Q: What does DFT-HSE06 give for w-AlN with 50% Sc on the cation sublattice, ordered as complete columns parallel to c (no applied stress or strain, Al₂₄Sc₂₄N₄₈ cell, mono-domain) (remark: functionals disagree widely)?
A: The piezoelectric tensor component e33 is 3.54 C/m2.